Simulation summary

V_O in a-In-Zn-O (In:Zn = 1:2), model 4 (156 atoms/cell); HSE06 + transition-state theory with r2SCAN prefactors (remark: a learned potential made the glass; not checked against measurements); base-10 logarithm of the defect diffusivity in cm²/s at 100 °C in the +2 charge state: -16.7; base-10 logarithm of the defect diffusivity in cm²/s at 200 °C in the +2 charge state: -13.7; base-10 logarithm of the defect diffusivity in cm²/s at 300 °C in the +2 charge state: -11.8; base-10 logarithm of the defect diffusivity in cm²/s at 400 °C in the +2 charge state: -10.4
V_O in amorphous In-Ga-Zn-O (In:Ga:Zn = 2:3:1 at. ratio), model 1 (174 atoms/cell); HISS + transition-state theory with r2SCAN prefactors (remark: a learned potential made the glass; not checked against measurements); base-10 logarithm of the defect diffusivity in cm²/s at 100 °C in the +2 charge state: -22.8; base-10 logarithm of the defect diffusivity in cm²/s at 200 °C in the +2 charge state: -18.1; base-10 logarithm of the defect diffusivity in cm²/s at 300 °C in the +2 charge state: -15.1; base-10 logarithm of the defect diffusivity in cm²/s at 400 °C in the +2 charge state: -13.0
H interstitial in amorphous In-Ga-O (In:Ga = 3:1), model 3 (180 atoms/cell); r2SCAN + transition-state theory (remark: a learned potential made the glass; the activation energy is too high, to judge by measurements); base-10 logarithm of the defect diffusivity in cm²/s at 100 °C in the +1 charge state: -16.4; base-10 logarithm of the defect diffusivity in cm²/s at 200 °C in the +1 charge state: -13.3; base-10 logarithm of the defect diffusivity in cm²/s at 300 °C in the +1 charge state: -11.2; base-10 logarithm of the defect diffusivity in cm²/s at 400 °C in the +1 charge state: -9.8
interstitial H in amorphous Ga-Zn oxide (Ga:Zn = 1:2), 156-atom sample no. 4; HISS + transition-state theory with r2SCAN prefactors (remark: a learned potential made the glass; the activation energy is too high, to judge by measurements); base-10 logarithm of the defect diffusivity in cm²/s at 100 °C in the +1 charge state: -21.4; base-10 logarithm of the defect diffusivity in cm²/s at 200 °C in the +1 charge state: -17.2; base-10 logarithm of the defect diffusivity in cm²/s at 300 °C in the +1 charge state: -14.4; base-10 logarithm of the defect diffusivity in cm²/s at 400 °C in the +1 charge state: -12.4
H_i in amorphous InGaZnO4, model 1 (168 atoms/cell); r2SCAN + transition-state theory (remark: a learned potential made the glass; the activation energy is too high, to judge by measurements); base-10 logarithm of the defect diffusivity in cm²/s at 100 °C in the +1 charge state: -16.5; base-10 logarithm of the defect diffusivity in cm²/s at 200 °C in the +1 charge state: -13.3; base-10 logarithm of the defect diffusivity in cm²/s at 300 °C in the +1 charge state: -11.2; base-10 logarithm of the defect diffusivity in cm²/s at 400 °C in the +1 charge state: -9.7
V_O in a-In-Ga-O (In:Ga = 1:2), sample mean; r2SCAN + transition-state theory (remark: a learned potential made the glass; not checked against measurements); log10 of the defect diffusion coefficient in cm²/s at 100 °C, with the Fermi level at the CBM and trapping at charge 0: -19.5; log10 of the defect diffusion coefficient in cm²/s at 200 °C, with the Fermi level at the CBM and trapping at charge 0: -15.6; log10 of the defect diffusion coefficient in cm²/s at 300 °C, with the Fermi level at the CBM and trapping at charge 0: -13.0; log10 of the defect diffusion coefficient in cm²/s at 400 °C, with the Fermi level at the CBM and trapping at charge 0: -11.3
interstitial H in amorphous In-Ga-Zn oxide (In:Ga:Zn = 1:1:2), 162-atom sample no. 4; HISS + transition-state theory with r2SCAN prefactors (remark: a learned potential made the glass; the activation energy is too high, to judge by measurements); base-10 logarithm of the defect diffusivity in cm²/s at 100 °C in the +1 charge state: -22.5; base-10 logarithm of the defect diffusivity in cm²/s at 200 °C in the +1 charge state: -18.0; base-10 logarithm of the defect diffusivity in cm²/s at 300 °C in the +1 charge state: -15.1; base-10 logarithm of the defect diffusivity in cm²/s at 400 °C in the +1 charge state: -13.1
H at an interstitial site in amorphous In-Sn-Zn oxide (In:Sn:Zn = 3:1:2 at. ratio), model 1 (145 atoms/cell); HISS + transition-state theory with r2SCAN prefactors (remark: a learned potential made the glass; the activation energy is too high, to judge by measurements); base-10 logarithm of the defect diffusivity in cm²/s at 100 °C in the +1 charge state: -17.7; base-10 logarithm of the defect diffusivity in cm²/s at 200 °C in the +1 charge state: -14.4; base-10 logarithm of the defect diffusivity in cm²/s at 300 °C in the +1 charge state: -12.3; base-10 logarithm of the defect diffusivity in cm²/s at 400 °C in the +1 charge state: -10.8
V_O in amorphous In-Ga-Zn-O (In:Ga:Zn = 2:1:1 at. ratio), model 5 (171 atoms/cell); r2SCAN + transition-state theory (remark: a learned potential made the glass; not checked against measurements); log10 of the defect diffusion coefficient in cm²/s at 100 °C, with the Fermi level at the CBM and trapping at charge 0: -21.5; log10 of the defect diffusion coefficient in cm²/s at 200 °C, with the Fermi level at the CBM and trapping at charge 0: -17.4; log10 of the defect diffusion coefficient in cm²/s at 300 °C, with the Fermi level at the CBM and trapping at charge 0: -14.7; log10 of the defect diffusion coefficient in cm²/s at 400 °C, with the Fermi level at the CBM and trapping at charge 0: -12.8
H at an interstitial site in amorphous In-Ga-Zn oxide (In:Ga:Zn = 1:3:2 at. ratio), sample mean; HSE06 + transition-state theory with r2SCAN prefactors (remark: a learned potential made the glass; the activation energy is too high, to judge by measurements); base-10 logarithm of the defect diffusivity in cm²/s at 100 °C in the +1 charge state: -19.0; base-10 logarithm of the defect diffusivity in cm²/s at 200 °C in the +1 charge state: -15.2; base-10 logarithm of the defect diffusivity in cm²/s at 300 °C in the +1 charge state: -12.8; base-10 logarithm of the defect diffusivity in cm²/s at 400 °C in the +1 charge state: -11.1
H interstitial in amorphous In-Ga-O (In:Ga = 1:5), model 5 (180 atoms/cell); HSE06 (relaxed in HSE06) + transition-state theory with r2SCAN prefactors (remark: a learned potential made the glass; the activation energy is too high, to judge by measurements); log10 of the defect diffusion coefficient in cm²/s at 100 °C, with the Fermi level at the CBM and trapping at charge -1: -17.4; log10 of the defect diffusion coefficient in cm²/s at 200 °C, with the Fermi level at the CBM and trapping at charge -1: -14.0; log10 of the defect diffusion coefficient in cm²/s at 300 °C, with the Fermi level at the CBM and trapping at charge -1: -11.8; log10 of the defect diffusion coefficient in cm²/s at 400 °C, with the Fermi level at the CBM and trapping at charge -1: -10.4
H interstitial in amorphous In-Zn-O (In:Zn = 1:3), model 5 (153 atoms/cell); r2SCAN + transition-state theory (remark: a learned potential made the glass; the activation energy is too high, to judge by measurements); base-10 logarithm of the defect diffusivity in cm²/s at 100 °C in the +1 charge state: -19.4; base-10 logarithm of the defect diffusivity in cm²/s at 200 °C in the +1 charge state: -15.7; base-10 logarithm of the defect diffusivity in cm²/s at 300 °C in the +1 charge state: -13.3; base-10 logarithm of the defect diffusivity in cm²/s at 400 °C in the +1 charge state: -11.6